| Crystal | System | Theory | Remark | Result |
|---|---|---|---|---|
| gaseous TaClBr3 | name: tribromochlorotantalum | ωB97M-V//ωB97X-D3(BJ) | - | Ta 5d contribution to the orbital from which the electron is removed in vertical ionisation 65 %; Br 4p contribution to the orbital from which the electron is removed in vertical ionisation 22 %; Cl 3p contribution to the orbital from which the electron is removed in vertical ionisation 6 %; weight of the vertical-ionisation hole orbital outside the span of the occupied free-atom shells 5 %; rms radius of the hole orbital for vertical ionization 1.8 Å |
| gaseous Ta(NtBu)(NMe2)2 | name: (tert-butylimido)bis(dimethylamido)tantalum | ωB97M-V//ωB97X-D3(BJ) | - | Ta 5d contribution to the orbital from which the electron is removed in vertical ionisation 67 %; Ta 6s contribution to the orbital from which the electron is removed in vertical ionisation 30 %; rms radius of the hole orbital for vertical ionization 1.6 Å |
| gaseous TaCl3I | name: trichloroiodotantalum | ωB97M-V//ωB97X-D3(BJ) | - | Ta 5d contribution to the orbital from which the electron is removed in vertical ionisation 65 %; Cl 3p contribution to the orbital from which the electron is removed in vertical ionisation 18 %; I 5p contribution to the orbital from which the electron is removed in vertical ionisation 10 %; weight of the vertical-ionisation hole orbital outside the span of the occupied free-atom shells 6 %; rms radius of the hole orbital for vertical ionization 1.8 Å |
| gaseous TaCl3(OH) | name: trichloro(hydroxo)tantalum | ωB97M-V//ωB97X-D3(BJ) | - | Ta 5d contribution to the orbital from which the electron is removed in vertical ionisation 65 %; Cl 3p contribution to the orbital from which the electron is removed in vertical ionisation 19 %; Ta 6s contribution to the orbital from which the electron is removed in vertical ionisation 6 %; weight of the vertical-ionisation hole orbital outside the span of the occupied free-atom shells 6 %; rms radius of the hole orbital for vertical ionization 1.6 Å |
| gaseous TaCl2(NMe2) | name: dichloro(dimethylamido)tantalum | ωB97M-V//ωB97X-D3(BJ) | a ground state's spin is unsure; spin-contaminated | Ta 5d contribution to the orbital from which the electron is removed in vertical ionisation 69 %; Ta 6s contribution to the orbital from which the electron is removed in vertical ionisation 26 %; rms radius of the hole orbital for vertical ionization 1.6 Å |
| gaseous Ta(O)H | name: hydridooxotantalum | ωB97M-V//ωB97X-D3(BJ) | a ground state's spin is unsure | Ta 5d contribution to the orbital from which the electron is removed in vertical ionisation 95 %; weight of the vertical-ionisation hole orbital outside the span of the occupied free-atom shells 4 %; rms radius of the hole orbital for vertical ionization 1.3 Å |